r2SCAN+rVV10 predicts that the reaction O-H* + HfCl4 → O-HfCl3* + HCl at a full inhibitor layer of dichlorodimethylsilane (bound by SiMe2Cl2 + H* → SiC2H6Cl* + HCl; 2.8 per nm²) on a-SiO2 with an OH site density of 4.1 sites/nm² (1.45 nm² cell) (remark: not checked against measurements; one patch of a glass that a learned potential made; the slab has a lower form) has a saddle-point energy relative to the isolated reactants of 0.22 eV, an activation energy E_a referenced to the adsorbed state of 0.69 eV, a ΔE_TS = E_TS(with inhibitor) − E_TS(without inhibitor), best site on each surface of 0.95 eV, a ΔE_r for forming the adsorbed products from the non-interacting reactants of -0.15 eV and an overall reaction energy, separated reactants to separated products of 0.33 eV.